According to DFT-HSE06, Nb substituting for Hf in Hf4InSn (space group P4/mcc) (1 in 16) has a density of states within about 0.4 eV of the Fermi level of 0.453 states/eV per atom. At the DFT-r2SCAN level, the neutral B interstitial (B_i) in tetragonal PdAuIn4 (space group #123) (24-atom cell) shows a density of states within about 0.4 eV of the Fermi level of 0.309 states/eV per atom. According to DFT-PBEsol, tetragonal SrNi2Ge2 (space group #139) has a density of states within about 0.2 eV of the Fermi level of 0.635 states/eV per atom. According to rVV10, a nanosheet of tetragonal Nb3Se2 (space group #139) (1 layer) has a work function of 4.12 eV. At the DFT-PBEsol level, Cu-site Pd (Pd_Cu) in monoclinic Cu2CdGeS3Te (space group #8) (1 in 8) shows a substitution energy of 0.55 eV. According to BEEF-vdW, a neutral C interstitial in Sc3CoAl3Sn2 (space group P31m) (27-atom cell, from the pure elements) (remark: doubtful: it includes the strain energy of another functional's geometry) has a formation energy of 0.61 eV. At the HISS level, orthorhombic Fe5Pt4Ni (space group #47) shows a magnetic moment of 1.84 μB per atom. At the N12-SX level, LiBeAs (space group P63mc) shows a theoretical widest gap near the Fermi level of 1.879 eV and a theoretical gap between filled and empty levels of 1.879 eV. At the BEEF-vdW level, neutral antisite Au on the Fe sublattice (Au_Fe) in tetragonal Sc2FeAu (space group #123) (32-atom cell, from the pure elements) (remark: doubtful: it includes the strain energy of another functional's geometry) shows a formation energy of -0.44 eV. At the DFT-r2SCAN level, Cu substituting for Mg in MgAl2O4 spinel (space group Fd-3m) (1 in 8) shows a lattice constant a of 8.084 Å, a mean distance from the doped site to its 4 nearest neighbours of 1.949 Å and a change in volume per atom of -0.014 %. According to AM05, tetragonal TiPtAu (space group #129) (remark: doubtful: it includes the strain energy of another functional's geometry) has a formation energy of -0.73 eV per atom. At the PBEsol+D3 level, orthorhombic lithium tetrahydridoborate (space group #40) shows a theoretical widest gap near the Fermi level of 5.064 eV and a theoretical gap between filled and empty levels of 5.064 eV.